DFT results

crystal; space group; case; method; result
CuGaSSe; Pmm2, #25; -; DFT (PBE); formation enthalpy -0.52 eV atom⁻¹
PdNiSi2; P4mm, #99; -; r2SCAN meta-GGA; formation enthalpy -0.39 eV atom⁻¹
TaTiSi2; Cmmm, #65; -; vdW-DF-cx; formation enthalpy -0.43 eV atom⁻¹
MoSTe; R3m; at 1 GPa; PBE+D2; atomic volume 20.8 Å³ per atom